DFT results

[Boltzmann equation in PET-OMat, on a structure that the potential relaxed and DFT didn't] trigonal GaGdTeO₆ in P312, #149, temperature: 300: κ_C/(κ_P + κ_C) at 300 K (phonon BTE, ML potential) = 2.82 %, proportion of heat-carrying phonon scattering due to 4-phonon interactions at 300 K (Peierls-Boltzmann equation, machine-learning force field) = 4.3 %, κ-weighted median phonon MFP (MLIP, BTE, 300 K) = 39.0 nm, phonon thermal conductivity along a at 300 K from the BTE with MLIP force constants = 7.72 W/mK, lattice thermal conductivity along the b axis at 300 K from the Boltzmann transport equation with a machine-learning potential = 7.72 W/mK, κ_L,c(300 K) from MLIP + phonon BTE = 6.56 W/mK
[Boltzmann equation in PET-OMat, on a structure that the potential relaxed and DFT didn't] NiPd4O5 in P-1, temperature: 300: κ_C/(κ_P + κ_C) at 300 K (phonon BTE, ML potential) = 0.97 %, proportion of heat-carrying phonon scattering due to 4-phonon interactions at 300 K (Peierls-Boltzmann equation, machine-learning force field) = 10.6 %, κ-weighted median phonon MFP (MLIP, BTE, 300 K) = 152.8 nm, phonon thermal conductivity along a at 300 K from the BTE with MLIP force constants = 39.10 W/mK, lattice thermal conductivity along the b axis at 300 K from the Boltzmann transport equation with a machine-learning potential = 36.47 W/mK, κ_L,c(300 K) from MLIP + phonon BTE = 42.99 W/mK